crystal  system  method  remark  a_iso(⁶⁷Zn) [MHz]  ⁶⁷Zn anisotropic hyperfine constant b (A∥ = a + 2b) [MHz]
zinc(II) oxide  vacancy-Al pair (VZn–AlZn), charge 0, spin 1/2, about C1 symmetry, nucleus: Zn with 4 O at 1.94 to 2.00 Å, 2.0 Å from the atom with the most spin  PBEsol on HSE06 geometries  the isotropic part lacks core polarization  -13.9  -2.15